When SnCdHgS$_{4}$ [I-4] is calculated with r2SCAN+rVV10, the formation enthalpy is -0.47 eV atom⁻¹.
We ran HSE on Al$_{7}$Mg$_{4}$YC$_{8}$ [P3m1] and found that its average volume per atom is 12.0 Å³/atom.
We ran r2SCAN+rVV10 on BiIn$_{2}$As$_{2}$ [P-6m2] and found that its average volume per atom is 27.1 Å³/atom.
We ran anisotropic Eliashberg theory in r2SCAN on Ti3GaC2 [P63/mmc] and found that its superconducting transition temperature from anisotropic Eliashberg theory in r2SCAN, including any correction for spin-orbit coupling is 0.0 K.
When Tl$_{4}$Si$_{2}$Te$_{5}$Se [C2] is calculated with r2SCAN+rVV10, the average volume per atom is 35.2 Å³/atom.
When the (001) surface of Cu4Ge11Te13 [Cm] is calculated with r²SCAN (remark: may be polar), the surface energy is 0.24 J/m^2.
We ran harmonic phonons (r2SCAN+U, with PBEsol+U's Born charges) on MnTe$_{2}$O$_{5}$ [P4$_{2}$/nbc] and found that its lowest optical phonon frequency at Γ from r2SCAN+U (negative if imaginary) is 34 1/cm, its mean phonon wavenumber at the r²SCAN+U level is 326 1/cm, its r2SCAN+U ZPE is 60.6 meV atom⁻¹, its highest r2SCAN+U phonon frequency is 769 1/cm, its RMS displacement of O along one axis at 0 K (r2SCAN+U) is 0.0614 Å and its average force constant of oxygen (r²SCAN+U) is 203 N/m.
We ran a photodiode's simulation (drift-diffusion, with HSE06's gap and AMSET on r2SCAN's bands) on In$_{2}$Ho$_{4}$O$_{9}$ [Cmc2$_{1}$] (wavelength: 213, thickness: 1200, diameter: 40, bias: 3, gap: HSE06, bands: semilocal) and found that its photodetector bandwidth is 10.85 GHz, its photodiode quantum efficiency (QE) at 213 nm is 100 %, its η × f$_{3dB}$ is 10.85 GHz and its saturation current density J$_{sat}$ is 1405.3 A/cm².
When Li2Cd3GeTe3Se3 [P1] is calculated with r²SCAN, the shear modulus of elasticity is 16 GPa and the Young's modulus E is 41 GPa.
We ran r2SCAN+rVV10 on BiNaSe$_{2}$ [R-3m] and found that its theoretical density is 6.13 g/cm^3, its energy above the lowest-energy combination of other phases is -77 meV atom⁻¹ and its crystal binding energy relative to isolated atoms is 3.13 eV atom⁻¹. Experiment gives BiNaSe2 (NaCl type, disordered cations, Fm-3m) a density of 6.4 g/cm³ (powder, pycnometer).
When GaIrSi [Cmce] is calculated with r²SCAN, the theoretical density is 10.72 g/cm^3, the energy above the lowest-energy combination of other phases is -2 meV atom⁻¹ and the crystal binding energy relative to isolated atoms is 5.46 eV atom⁻¹.
We ran HSE06+D3 on TcNbS$_{4}$ [Pmma] and found that its formation enthalpy is -1.05 eV atom⁻¹.
We ran r²SCAN on SnGa$_{2}$ZnN$_{4}$ [I-42m] and found that its theoretical density is 6.37 g/cm^3, its energy above the lowest-energy combination of other phases is 23 meV atom⁻¹ and its crystal binding energy relative to isolated atoms is 4.04 eV atom⁻¹.
We ran TASK on CdCaO$_{2}$ [P4/mmm] and found that its calculated direct–fundamental bandgap difference (TASK) is 0.89 eV.
When LaSbS$_{3}$ [P2$_{1}$/c] is calculated with r2SCANh (remark: without LO-TO splitting), the highest optical phonon frequency at Γ is 367 1/cm.
We ran r2SCAN+U on VF$_{2}$ [P4$_{2}$/mnm] and found that its shear modulus of elasticity is 29 GPa and its Young's modulus E is 81 GPa.
When Sc$_{2}$SCl$_{2}$ [P-3m1] is calculated with r2SCAN+rVV10, the smallest principal plasma frequency ħω_p is 0.35 eV, the ω$_{p}$,mid/ω$_{p}$,max (principal values) is 1, the solar-weighted absorptance of a planar surface is 44 %, the visible light transmittance of a film 10 nm thick is 48 %, the plasmonic quality factor −ε$_{1}$/ε$_{2}$ at 633 nm is 0.00 and the optical reflectance for 633 nm light is 49 %.
When Be$_{4}$ZnSe$_{5}$ [R3m] is calculated with r²SCAN, the formation enthalpy is -0.89 eV atom⁻¹.
When PbCd [I4$_{1}$md] is calculated with r²SCAN, the formation enthalpy is 0.09 eV atom⁻¹.
We ran r2SCAN+rVV10 on Na3Li2SrNbNiAs4 [Pm] and found that its calculated band gap E$_{g}$ is 0.23 eV.
When Nb$_{2}$Ti$_{2}$C$_{3}$Cl$_{2}$ [R-3m] is calculated with isotropic Eliashberg theory in r2SCAN, the isotropic Eliashberg T$_{c}$ is 9.6 K.
When SbAs [Pnma] is calculated with r²SCAN, the formation enthalpy is 0.00 eV atom⁻¹.
We ran r²SCAN on TiZr$_{15}$Zn$_{16}$N$_{32}$ [P1] and found that its average volume per atom is 13.3 Å³/atom.
When LaGd4Y3O8Te2F4 [Amm2] is calculated with r²SCAN, the theoretical density is 6.79 g/cm^3, the energy above the lowest-energy combination of other phases is 21 meV atom⁻¹ and the crystal binding energy relative to isolated atoms is 6.59 eV atom⁻¹.